First-principles data

bare C54-TiSi2(001), recoil ejection of Ti from the surface, one trajectory following a 7.239 eV push of Ti directly away from the surface along its normal, 2 Ti-Ti and 8 Ti-Si bonds holding it, 0.07 Å beneath the uppermost atom, 1.57 nm² cell at 0 K | r2SCAN molecular dynamics | height of the Ti atom above its initial position at 103.02 fs: 3.51 Å | height of the Ti atom above its initial position at 130.84 fs: 4.01 Å